Sn-doped orthorhombic Pbcn HfO2 with 6.25% of cation sites doped, epitaxial constraint: polar phase (001), biaxial strain 0%, orientation of lowest energy for this phase, 1 SQS, Hf30Sn2O64 / r²SCAN+rVV10 / effective coordination of Sn atoms: 5.9 / average bond length of Sn: 2.077 Å / effective coordination of Hf atoms: 5.9 / average bond length of Hf: 2.092 Å / effective coordination of O atoms: 2.9 / average bond length of O: 2.091 Å